Computed values

MoFeNi6 (space group P4/mmm); r2SCAN; mean Bader atomic volume of molybdenum 12.8 Å³; mean Bader atomic volume of iron 10.3 Å³; mean Bader atomic volume of nickel 11.1 Å³
ScRhGa3 (space group Pm-3m); r2SCAN; mean Bader atomic volume of scandium 11.1 Å³; mean Bader atomic volume of rhodium 19.3 Å³; mean Bader atomic volume of gallium 16.6 Å³
RbErZnTe3 (space group Cmcm); r2SCAN+rVV10; mean Bader atomic volume of rubidium 28.9 Å³; mean Bader atomic volume of erbium 16.7 Å³; mean Bader atomic volume of zinc 16.2 Å³; mean Bader atomic volume of tellurium 46.0 Å³
Y3Co4Si4 (space group Immm); r2SCAN; mean Bader atomic volume of yttrium 14.5 Å³; mean Bader atomic volume of cobalt 16.1 Å³; mean Bader atomic volume of silicon 17.7 Å³